WMo3Te2S6 in P-6m2, at 600 K by r2SCAN+rVV10 (remark: metallic, and in good metals electrons carry most of the heat; the lattice part leaves out scattering by electrons, so may be too high) => κ_L,a 36 W/(m K), lattice thermal conductivity along the b axis 36 W/(m K), LTC along the c-axis 0.53 W/(m K)
alpha-Mn2SiO4, at 600 K by r2SCAN+U => lattice thermal conductivity 2.2 W/(m K), κ_lat without phonon-isotope scattering 2.2 W/(m K), lattice thermal conductivity at a grain size of 100 nm 2.0 W/(m K), lattice thermal diffusivity 0.68 mm²/s, volumetric heat capacity at constant volume 3.22 MJ/(m³ K), anharmonic phonon linewidth as a percentage of phonon frequency (weighted by heat capacity) 6.3
2H-WS2 in P63/mmc, at 300 K by r2SCAN+rVV10 => lattice thermal conductivity 140 W/(m K), κ_lat without phonon-isotope scattering 190 W/(m K), lattice thermal conductivity at a grain size of 100 nm 32 W/(m K), lattice thermal diffusivity 70 mm²/s, volumetric heat capacity at constant volume 1.93 MJ/(m³ K), anharmonic phonon linewidth as a percentage of phonon frequency (weighted by heat capacity) 0.13 [experimental value: thermal conductivity 53 W/(m K) (bilayer)]
Co2FeB in Pnma, orthorhombic, at 300 K by DFT (r2SCAN) (remark: metallic, and in good metals electrons carry most of the heat; the lattice part leaves out scattering by electrons, so may be too high) => κ_L,a 9.8 W/(m K), lattice thermal conductivity along the b axis 11 W/(m K), LTC along the c-axis 8.2 W/(m K)